| Compound | Symmetry | Case | Theory | Remark | Result |
|---|---|---|---|---|---|
| HfO2(-111) (monoclinic), bare slab with 0.8 HBr per nm² added | - | recoil ejection of HfBr from the surface, collective kick of the HfBr unit (shared ligands in) along the surface normal, outward, 6 Hf–O and 2 Br–Hf bonds to the surface, Hf at −2.03 Å relative to the highest atom, 1.31 nm² cell, 0 K | r2SCAN molecular dynamics | not checked against measurements; it probably comes clear as an ion, and the cost of making it neutral is counted; it passes close to another atom; the threshold for a recoil of one of its atoms alone could be quite different | Eth for ejection of Hf as HfBrO2 22.3 eV |
| the reaction Al(CH3)3* → Al(CH3)2* + CH3* on Al-terminated RuAl(100) precovered with 1.9 chd per nm² | - | 1.61 nm² cell, chd: 1,3-cyclohexadiene | r2SCAN+rVV10//rev-vdW-DF2 | the same calculation in rev-vdW-DF2 missed its lab check on clean surfaces' barriers | forward activation barrier from the adsorbed reactant 1.04 eV; apparent activation barrier, referenced to the gas-phase reactant -0.74 eV |
| cubic GaAs | - | Cu_Ga defect, net magnetization 1 μB (q = -1), 0 μB (q = -2) | HISS | such values missed their lab check | full width at half maximum of the emission band at 0 K for electron capture at charge -1 0.11 eV; photoluminescence linewidth at 0 K for recombination of a valence-band hole with the defect in charge state -2 0.10 eV |
| In-Ga-O in the amorphous phase (In:Ga at. ratio 1:2) | - | Ga atom (bonded to 5 O at 1.87 to 2.12 Å) (the lower in coupling of 2 such), pristine, quenched model 3 | r2SCAN | such values missed their lab check; a learned potential made the glass | ⁷¹Ga quadrupolar coupling constant C_Q -14.4 MHz; asymmetry parameter η of the electric field gradient tensor 0.30 |
| Ge(110) terminated with one F per outermost Ge atom | - | etch step (*Ge)GeF3 + Cl2(g) → *GeCl + GeClF3(g) (Cl2 breaking the last Ge-Ge back bond; once the site has reacted with 2 F2), surface area of 1.36 nm² per cell | ωB97M-V//r2SCAN+rVV10 | not checked against measurements | energy of reaction between the separated reactants and the separated products -2.67 eV |
| otherwise clean Si0.5Ge0.5(001)-2×1, strained to the lattice of Si (−2.0%) | - | reaction SnH2* → SnH* + H* (decomposition of an adsorbed fragment; the group's H moves to a surface Si atom that is two bonds from its site) bridging the two atoms of one dimer (Si and Si), 2.36 nm² cell | rev-vdW-DF2//r2SCAN+rVV10 | r2SCAN+rVV10 missed its lab check on barriers; may be too high, as neighbouring dimers tilt alike at a saddle; may include a dimer's change of tilt; one random arrangement of the alloy | activation energy 0.31 eV; reverse activation barrier Ea(rev) 1.04 eV |
| CoCl2(10-14) + 1 CoCl2 unit | - | reaction Co* + 2 Cl* + CH3OH(g) → CoCl(OCH3)(g) + HCl(g) at the added Co atom (originally bonded to 4 Cl), surface area of 1.49 nm² per cell | rev-vdW-DF2//r2SCAN+rVV10 | r2SCAN+rVV10 missed its lab check on which materials etch; its electronic state is in doubt | net reaction energy per atom removed 1.77 eV |
| CHCHNH on Co/Si-terminated CoSi2(110) | - | - | r2SCAN+rVV10//rev-vdW-DF2 | the same calculation in rev-vdW-DF2 missed its lab check | formation energy E_f with respect to gaseous CH4, NH3 and H2 1.37 eV |
| Rh(hfac)(CO)2* → Rh(CF3C(O)CC(CF3)O)(CO)2* + H* step on a rhodium(211) surface precovered with 5.6 CO per nm² | - | 1.78 nm² cell, hfac: hexafluoroacetylacetonate | optB88-vdW//rev-vdW-DF2 | the same calculation in rev-vdW-DF2 missed its lab check on clean surfaces' barriers | forward activation barrier from the adsorbed reactant 1.10 eV; apparent activation barrier, referenced to the gas-phase reactant -1.45 eV |
| GaF3(01-12) surface at its five-coordinated site | - | reaction Ga* + 3 F* + N2H4(g) → Ga vacancy + GaF3(N2H4)(g) at a top Ga atom (originally bonded to 5 F), surface area of 2.01 nm² per cell | r2SCAN+rVV10 | not checked against measurements | net reaction energy per atom removed 2.96 eV |
| hexagonal B2 Zr1 | P6/mmm, #191 | interstitial O diffusion, fastest direction, in the (001) plane, at 1 bar O2, assuming a dilute solution and no compound formation | r2SCAN+rVV10 + harmonic transition-state theory on rescaled r2SCAN geometries and vibrations | not checked against measurements | base-10 logarithm of the permeability in atoms per meter per second at 100 °C -13.8; base-10 logarithm of the permeability in atoms per meter per second at 400 °C 0.1; base-10 logarithm of the permeability in atoms per meter per second at 800 °C 6.6 |
| amorphous oxide with a metal composition of In:Ga:Zn = 10:1:1 | - | O atom (bonded to 2 In and 1 Ga; 2.83 Å from the defect) at an O vacancy holding one H (charge +1; as H on metal; the missing O was bonded to 3 In and 1 Ga; nearest metals Ga at 1.9 Å, In at 2.3 Å, In at 2.5 Å, In at 2.8 Å and In at 3.5 Å) | HSE06 on r2SCAN geometries | such values missed their lab check; a learned potential made the glass | ¹⁷O quadrupole coupling C_Q (eQV_zz/h) -3.48 MHz |
| fluorinated wurtzite ZnO(0001), with 5.6 bridging F per nm² | - | etch step *ZnF2 + *O + HF(g) + H2O(g) → *ZnF2-F + *O-H + H2O(g), where F is shared with Zn and Zn (HF splitting its H-F bond over ZnF2 and O, with H2O as the proton's relay), surface area of 1.08 nm² per cell | rev-vdW-DF2//r2SCAN+rVV10 | not checked against measurements; a higher saddle may lie on the way; other bonds change too; the barrier may be largely the molecule's release from another site; the polar slab has an unscreened field; the product isn't quite the equation's | reverse activation energy from the adsorbed products 0.93 eV |
| unbroken Si-O bond near the interface of monoclinic HfO2(001) on top of amorphous SiO2 | - | 0.6 Å into the amorphous SiO2 from interface 1, total charge 0, reaction: Si-O + HF → Si-F + H-O | r2SCAN+rVV10 + transition-state theory with a kT/h prefactor | one path at one site in one model; the bonds that change differ from those named; an end point may not be fully relaxed; the path dips below its end; not checked against measurements | log10 of the ZPE-corrected reverse rate constant in s⁻¹ at 125 °C 0.6; log10 of the ZPE-corrected reverse rate constant in s⁻¹ at 400 °C 5.9 |
| ZnSe (F-43m) with Br on 3.12% of the Se sites (6.9×10²⁰ cm⁻³) | - | periodic array of neutral dopants, at the undoped r2SCAN lattice, no spin-orbit coupling | r2SCAN | not checked against measurements; the sampled k-points may miss some valleys | penetration of the Fermi level into the conduction band 1.148 eV |
| rearranged form of amorphous SiO2 with OH, then modified (added HCl: 1.4 per nm²) | - | recoil ejection of SiCl(OH) from the surface, kick along the outward normal to the group SiCl(OH) as a whole, which has 2 Si-O bonds to the surface and whose Si lies 2.65 Å below the highest atom, 1.45 nm² cell at 0 K | r2SCAN molecular dynamics | not checked against measurements; may be off, as the trajectory didn't conserve energy well; a learned potential made the glass; the threshold for a recoil of one of its atoms alone could be quite different | Eth for ejection of Si as SiClO(OH) 17.4 eV |